First-principles data

PET-MAD, in a cluster expansion on structures that the potential relaxed and DFT didn't run on Au2CaSrAs2 in Pnnm, #58, pair: Ca Sr (remark: not scaled to DFT) finished: degree of antisite disorder at T = 1000 K from an ML-potential cluster expansion rescaled to DFT = 50 %, E_ord (MLIP-CE, scaled to DFT) = -1 meV/atom